{"compound": "B19 IrMo", "space_group": "Pmma, orthorhombic", "system": "biaxially strained by +2% in the (001) plane", "method": "DFT (PBEsol)", "remark": "doubtful: differences from other cells or methods may come from unequal k-meshes, smearings or other settings", "min. optical phonon freq. at Γ (imag. as negative) [cm-1]": 79.02}
{"compound": "In2TaTi3", "space_group": "P4/mmm, tetragonal", "system": "at a pressure of 2.5 GPa", "method": "MACE-MPA-0 (machine-learned potential)", "min. optical phonon freq. at Γ (imag. as negative) [cm-1]": 84.83}
{"compound": "ThLi2Rb2O4", "space_group": "C2/m, monoclinic", "system": "biaxially strained by +2.25% in the (010) plane", "method": "DFT (PBEsol)", "min. optical phonon freq. at Γ (imag. as negative) [cm-1]": 35.30, "average high-frequency dielectric constant": 3.438, "zero-frequency electronic refractive index (directional average)": 1.854}
{"compound": "Zn5Cd3S5Se3", "space_group": "P3m1, trigonal", "method": "DFT (PBEsol)", "min. optical phonon freq. at Γ (imag. as negative) [cm-1]": 23.56}
{"compound": "Ga2In2AsSb3", "space_group": "Pmm2, orthorhombic", "system": "biaxially strained by +1% in the (100) plane", "method": "SevenNet-0 (machine-learned potential)", "min. optical phonon freq. at Γ (imag. as negative) [cm-1]": 39.84}
{"compound": "NiRhSb", "space_group": "P4/nmm, tetragonal", "method": "PET-OMat-S (machine-learned potential)", "min. optical phonon freq. at Γ (imag. as negative) [cm-1]": 72.95}
{"compound": "AgPd2Hf", "space_group": "I4/mmm, tetragonal", "system": "same cell size and shape as HfPd2Cu", "method": "r2SCAN meta-GGA", "min. optical phonon freq. at Γ (imag. as negative) [cm-1]": 130.3}
{"compound": "1T-niobium(IV) selenide", "space_group": "P-3m1, trigonal", "system": "-0.75% uniaxial strain parallel to [1-100]", "method": "HSE06+D3(BJ)", "min. optical phonon freq. at Γ (imag. as negative) [cm-1]": 160.5}